Computed values

Task: estimate the r2SCAN+D3(BJ)-ATM result for hexagonal potassium lutetium oxide KLuO2 (P63/mmc, No. 194).
Answer: hole mass (harmonic mean over directions) 1.313 m_e

Task: estimate the DFT-HSE06 result for Be3HgMgZnTe6 (Cm).
Answer: hole mass (harmonic mean over directions) 0.432 m_e and energy of mixing from Be3HgZn2Te6 and Be3HgMg2Te6 in the P3m1 structure 2.818 meV/atom

Task: estimate the rVV10 result for CrCl2I (Cmcm) (remark: not the ground state; doubtful).
Answer: hole mass (harmonic mean over directions) 2.934 m_e

Q: What does rVV10 give for a sheet of Ge2STe (Pmc21) (4 layers)?
A: The hole mass (harmonic mean over directions) is 0.424 m_e.

Task: estimate the DFT-PBEsol result for orthorhombic CuLi2PS4 (Aem2, No. 39) (remark: doubtful).
Answer: hole mass (harmonic mean over directions) 1.173 m_e

Task: estimate the PBEsol+U result for orthorhombic zinc vanadium oxide ZnV2O6 (Amm2, No. 38) (remark: doubtful).
Answer: hole mass (harmonic mean over directions) 1.652 m_e

Task: estimate the WC result for tetragonal ordered Cs0.75K0.25VN2 (P-4m2, No. 115) (remark: doubtful).
Answer: hole mass (harmonic mean over directions) 0.248 m_e

Task: estimate the vdW-DF2 result for monoclinic ordered AlAs0.4Sb0.6 (Cm, No. 8).
Answer: hole mass (harmonic mean over directions) 0.196 m_e

Task: estimate the HSE12s result for monoclinic HfS4Se2Sn2 (C2/m, No. 12) (remark: doubtful).
Answer: hole mass (harmonic mean over directions) 0.698 m_e

Q: What does DFT-PBEsol give for Mg2AgGaSe4 (I-42m)?
A: The hole mass (harmonic mean over directions) is 0.409 m_e, the shear modulus (Hill average) is 16.19 GPa, the Young's modulus (Hill average) is 44.07 GPa, the elastic constant C11 is 67.49 GPa and the elastic constant C12 is 48.04 GPa.

Q: What does DFT-r2SCAN give for orthorhombic SSe2Sr3 (Immm, No. 71)?
A: The hole mass (harmonic mean over directions) is 0.496 m_e.

Q: What does DFT-PBEsol give for orthorhombic AsBa2Mg2OP (Cmcm, No. 63) (remark: doubtful: the gap is so narrow that the bands may be inverted)?
A: The hole mass (harmonic mean over directions) is 0.429 m_e.

Task: estimate the DFT-r2SCAN result for orthorhombic ordered MgSe0.1S0.1Te0.8 (C222, No. 21).
Answer: hole mass (harmonic mean over directions) 0.531 m_e and energy of mixing from Mg5STe4 and Mg5SeTe4 in the I-4m2 structure -0.109 meV/atom

Task: estimate the rev-vdW-DF2 result for Al2InGaTeSe3 (Pm).
Answer: hole mass (harmonic mean over directions) 0.330 m_e and energy of mixing from In3GaTeSe3 and Al3GaTeSe3 in the R3m structure -11.08 meV/atom

Q: What does DFT-PBEsol give for triclinic barium iodide BaI4 (P-1, No. 2) (remark: doubtful)?
A: The hole mass (harmonic mean over directions) is 0.576 m_e.

Q: What does DFT-PBEsol give for tetragonal zirconium tin oxide ZrSnO4 (I41md, No. 109)?
A: The hole mass (harmonic mean over directions) is 1.763 m_e and the energy of mixing from SnO2 and ZrO2 in the P42/mnm structure is 36.59 meV/atom.